First-principles data

Within DFT-r2SCAN, AlFe3Si2 in No. 191 is found to have a volume of 13.5 Å³/atom.

Within G₀W₀@r²SCAN (with r²SCAN's spin-orbit coupling added), CdMgO2 in No. 166 is found to have a computed least direct gap by G0W0 with spin-orbit coupling of 3.95 eV and a computed excess of the least direct gap over the band gap by G0W0 with spin-orbit coupling of 0.55 eV.

cesium orthophosphate in No. 62 was studied in DFT-r2SCAN, where its density equals 4.63 g/cm³, its energy above competing phases equals -178 meV/atom and its cohesive energy equals 4.45 eV/atom.

Within the RPA on parting layers (on PBEsol's orbitals, with r²SCAN+D4's spacing and relaxation), LiSbO2 in No. 15 is found to have an exfoliation energy by the RPA of 12.7 meV/Å².

Within DFT-r2SCAN, the Zn4CsAs3(001) surface in No. 123 is found to have a surface energy of 0.27 J/m2.

Within r²SCAN+rVV10, PbZrO3 in R-3 is found to have a net moment of 0.00 μB/atom.

TiHf2N in No. 71 was studied in DFT-r2SCAN, where its density equals 10.72 g/cm³, its energy above competing phases equals 60 meV/atom, its cohesive energy equals 6.57 eV/atom and its states at Fermi level equals 0.45 per eV per atom.

kesterite SnCdAg2S4 was studied in the study of doping limits (r²SCAN, against HSE06's band edges), where its n-type doping limit below the conduction-band bottom equals 0.035 eV.